Crystal & Case & Method & Remark & Result \\
\hline
aqueous oxidation of the Ge-Ge bond of Ge(GeH3)(SiH3)(OH)-GeH3 (a cluster model of SiGe) by HO2⁻ & 3 additional explicit water molecules, 1 M etchant, single-step oxidation & r²SCAN-D4/SMD//B3LYP-D4 & this method missed its lab check; the change with temperature is unreliable; ωB97M-V's barriers for Ge and SiGe are far above those from measured etch rates & lg(k/s⁻¹) per bond from Eyring theory at 80 °C and c(etchant) = 1 mol/L 5.7 \\
Si–N bond cleavage by F⁻ in the silicon nitride cluster model Si(NH$_2$)$_3$-NHSiH$_3$ in aqueous solution & microsolvated by 3 extra waters, 1 mol/L etchant, associative route & ωB97M-V/C-PCM//B3LYP-D4 & this method missed its lab check; the change with temperature is unreliable; ωB97M-V's Si-N barriers are far below those from measured etch rates & lg(k/s⁻¹) per bond from Eyring theory at 80 °C and c(etchant) = 1 mol/L -2.8 \\
the aqueous oxidation of the Si-Si bond of SiH(SiH3)2-SiH3 (a cluster model of silicon) by H2O2 & 3 further explicit waters, etchant at 1 mol/L, multistep oxidation & PBE0-D3(BJ)/SMD//B3LYP-D4 & this method missed its lab check; the change with temperature is unreliable & lg(k/s⁻¹) per bond from Eyring theory at 80 °C and c(etchant) = 1 mol/L -6.4 \\
the aqueous oxidation of the Si-Si bond of SiH-Si under the dimer of a nine-atom cage cut from Si(100) and capped with H (a cluster model of silicon) by HO2⁻ & 3 further explicit waters, etchant at 1 mol/L, multistep oxidation & PBE0-D3(BJ)/SMD//B3LYP-D4 & this method missed its lab check; the change with temperature is unreliable & lg(k/s⁻¹) per bond from Eyring theory at 80 °C and c(etchant) = 1 mol/L 5.9 \\
breaking of the Si–O bond in the SiO$_2$ model compound Si(OH)$_3$-OSi(OH)$_3$ by ethanoic acid under aqueous conditions & microsolvated by 3 extra waters, 1 mol/L etchant, associative route & r²SCAN-D4/SMD//B3LYP-D4 & this method missed its lab check; the change with temperature is unreliable & lg(k/s⁻¹) per bond from Eyring theory at 80 °C and c(etchant) = 1 mol/L 1.0 \\
attack of HF$_2$⁻ on Si(OH)$_3$-OHf(OH)$_3$ (a cluster representing hafnium silicate) that breaks the Si–O bond in water & microsolvated by 3 extra waters, 1 mol/L etchant, associative route & ωB97M-V/C-PCM//B3LYP-D4 & this method missed its lab check; the change with temperature is unreliable; the metal has fewer neighbors than in many solids, so may react far more easily than its film; the metal may hold too few waters; forms with a further bridge, which can be much lower, were left out & lg(k/s⁻¹) per bond from Eyring theory at 80 °C and c(etchant) = 1 mol/L 5.9 \\
Si-N hydrolysis reaction, assisted by H$_2$PO$_4$⁻, in aqueous etching of silicon nitride (modeled as a Si(NHSiH$_3$)$_2$(OH)-NHSiH$_3$ cluster) & microsolvated by 3 extra waters, 1 mol/L etchant, associative route & PBE0-D3(BJ)/SMD//B3LYP-D4 & this method missed its lab check; the change with temperature is unreliable; ωB97M-V's Si-N barriers are far below those from measured etch rates & lg(k/s⁻¹) per bond from Eyring theory at 80 °C and c(etchant) = 1 mol/L 0.0; lg(k/s⁻¹) per bond from Eyring theory at 160 °C and c(etchant) = 1 mol/L 0.5 \\
HCl attack on an InCl$_2$(H$_2$O)-NH$_2$ cluster representing InN with In–N bond rupture in aqueous medium & 1 M pre-complexed etchant, +3 explicit H2O, new metal-ligand bond forms first & ωB97M-V/C-PCM//B3LYP-D4 & this method missed its lab check; the change with temperature is unreliable; the metal has fewer neighbors than in many solids, so may react far more easily than its film; the metal may hold too few waters; ωB97M-V's barriers on metals are below measured ones & per-bond log10 TST rate (rate in s⁻¹) for 1 M preassociated etchant at T = 80 °C 5.1 \\